Computed values

Calculations on helvite (Be3Mn4Si3O12S) (for T = 300 K) with r2SCAN+U yield a size of cubic forces relative to harmonic forces in per cent for classical thermal motion of 15, a Γ_4ph as a percentage of Γ_total for heat-carrying phonons of 5 and a coherences' conductivity κC as a percentage of total lattice thermal conductivity of 4.